DFT results

formula & space group & system & functional & remark & result & experiment \\
\hline
BiOF & R-3m & at 6 GPa & HSE06 & - & calculated direct band gap 4.488 eV & BiOF (P4/nmm) at ambient pressure: band gap 3.6 eV (approximate value) \\
TiPt & Pnma & - & HISS & doubtful: it includes the strain energy of another functional's geometry & E − E(P213) -166.2 meV/atom & - \\
LaMnAl6 & P4/mmm & spins ferromagnetic & r2SCAN & - & magnetization M 0.37 Bohr magnetons per atom & - \\
WV$_2$HfO$_{10}$ & P4 & at 10 GPa & PET-OMAD-S+D3(BJ) (machine-learned potential) & - & volume per atom 11.1 Å³ per atom & - \\
K$_2$S$_3$ & Cmc2$_1$ & - & HSE12 & - & calculated direct band gap 2.851 eV & - \\
PdMnN$_2$ & I$\bar{4}$2d & - & r2SCAN & - & volume per atom 11.1 Å³ per atom & - \\
AuCoTi$_6$ & I4/mmm & - & PBEsol & - & DOS near E$_F$ (about ±0.2 eV) 1.132 states/eV per atom; Voigt–Reuss–Hill shear modulus 55.73 GPa; polycrystalline Young's modulus (Hill) 147.8 GPa; second-order elastic constant C$_{11}$ 217.6 GPa; second-order elastic constant C$_{12}$ 97.76 GPa; second-order elastic constant C$_{13}$ 121.2 GPa & - \\
HfRb$_2$ClBr$_5$ & I4mm & - & PBEsol & - & volume per atom 32.5 Å³ per atom & - \\
HgCuAgGeS$_4$ & I$\bar{4}$ & -1% uniaxial strain along [100] & PBEsol & - & strain energy 0.260 meV/atom; σ (uniaxial, tension positive) -0.375 GPa & - \\
Cu$_3$Ir$_2$Ni & Pmmm & - & r2SCAN & - & formation enthalpy 0.11 eV atom⁻¹ & - \\
Pd$_2$Co$_3$Ge$_3$ & P3m1 & - & MACE-MPA-0 (machine-learned potential) & - & Voigt–Reuss–Hill shear modulus 33.36 GPa; polycrystalline Young's modulus (Hill) 91.90 GPa; second-order elastic constant C$_{11}$ 146.2 GPa; second-order elastic constant C$_{12}$ 90.80 GPa; second-order elastic constant C$_{13}$ 116.7 GPa; second-order elastic constant C$_{33}$ 242.0 GPa & - \\
AlAg$_4$Mg$_3$ & I4/mmm & - & r2SCAN & - & volume per atom 17.4 Å³ per atom & - \\
Rh$_3$MnCa$_2$ & R$\bar{3}$m & - & SevenNet-0 (machine-learned potential) & - & second-order elastic constant C$_{44}$ 17.04 GPa; Voigt-Reuss-Hill Poisson ratio ν$_{VRH}$ 0.392; longitudinal sound speed in the polycrystalline material 4.265 km/s; v$_t$ (polycrystal) 1.796 km/s; Debye temperature from elastic constants 229.2 K & - \\
GaBiCl$_6$ & R$\bar{3}$ & - & GLLB-SC & doubtful & hole effective mass m$_h$* harmonically averaged over directions 1.651 mₑ & - \\
In$_2$Pd$_2$AgAu & P3m1 & +3% biaxial strain in the (0001) plane & LDA & - & DOS near E$_F$ (about ±0.2 eV) 0.392 states/eV per atom & - \\
RuSrTeO$_6$ & P312 & -1.5% biaxial strain in the (0001) plane & SCAN & - & magnetization M 0.22 Bohr magnetons per atom & - \\
Mo$_3$Nb$_2$Ta & I4/mmm & I4/mmm order with 67% unlike pairs & LDA & doubtful: it includes the strain energy of another functional's geometry & formation enthalpy -0.14 eV atom⁻¹ & - \\
TaIr2 & Fd-3m & - & PBEsol & - & DOS near E$_F$ (about ±0.2 eV) 1.188 states/eV per atom; Voigt–Reuss–Hill shear modulus 141.5 GPa; polycrystalline Young's modulus (Hill) 370.6 GPa; second-order elastic constant C$_{11}$ 465.7 GPa; second-order elastic constant C$_{12}$ 254.1 GPa; second-order elastic constant C$_{44}$ 171.9 GPa & - \\
C$_{14}$H$_{12}$N$_2$Se$_4$ & P$\bar{1}$ & at 2 GPa & LDA & - & hole effective mass m$_h$* harmonically averaged over directions 2.170 mₑ & - \\
Ni$_2$VSi$_2$ & I4/mmm & - & WC & - & calculated bandgap 0.00 eV & - \\
PdCo$_2$La$_6$ & P$\bar{3}$1m & P-31m order with 33% unlike pairs & AM05 & doubtful: it includes the strain energy of another functional's geometry & total energy with respect to the P$\bar{3}$1m configuration with 67% unlike-atom pairs 10.96 meV/atom & - \\
ordered Sn$_{0.5}$Ge$_{0.5}$S$_2$ & P$\bar{4}$2c & - & PBEsol & - & Voigt–Reuss–Hill shear modulus 10.82 GPa; polycrystalline Young's modulus (Hill) 28.37 GPa; second-order elastic constant C$_{11}$ 40.30 GPa; second-order elastic constant C$_{12}$ 7.42 GPa; second-order elastic constant C$_{13}$ 27.03 GPa & - \\
NiAs-type BaO & - & at 8 GPa & TASK & - & conduction-band effective mass 0.48 mₑ & BaO (phase not stated) at ambient pressure: electron mass 0.59 m_e (600 K, Hall mobility) \\
In$_3$Se$_2$S & P3m1 & - & rev-vdW-DF2 & - & calculated direct band gap 0.276 eV & - \\
ZrScP$_2$ & R$\bar{3}$m & +2.4% uniaxial strain along [0001] & LAK & - & DOS near E$_F$ (about ±0.2 eV) 0.369 states/eV per atom; Fermi-surface average of v$_F$ 6.491 10⁵ m/s & - \\
C$_{10}$H$_{24}$As$_2$O$_4$ & C2/m & - & r2SCAN+D3(BJ) & doubtful & hole effective mass m$_h$* harmonically averaged over directions 1.630 mₑ & - \\
PdTl$_2$F$_3$Br & Amm2 & +4.5% shear strain between [001] and [100] & MS0 & - & conduction-band effective mass 0.88 mₑ & - \\
PtS & P4$_2$/m & - & PBEsol & doubtful: the gap is so narrow that the bands may be inverted & hole effective mass m$_h$* harmonically averaged over directions 0.620 mₑ & - \\
Hf$_6$Ta & I4/mmm & - & PBEsol & - & bulk elastic modulus 116 GPa & - \\
ordered MgS$_{0.25}$Se$_{0.75}$ & Amm2 & +2.4% biaxial strain in the (001) plane & PBEsol & - & conduction-band effective mass 0.20 mₑ & - \\
Ba2CuAg3O4 & C2/m & +2.4% biaxial strain in the (001) plane & r2SCAN & - & volume per atom 18.5 Å³ per atom & - \\
Lu4P3Bi & Pm-3m & - & r2SCAN & - & volume per atom 23.4 Å³ per atom & - \\